DFT results

According to r²SCAN, IrAl3 in P63/mmc (300 K) has a third- to second-order force ratio F3/F2 in percent at classical thermal displacements of 16, a four-phonon percentage of the total scattering rate of heat-carrying phonons of 5 and a coherences' conductivity κC as a percentage of total lattice thermal conductivity of 6.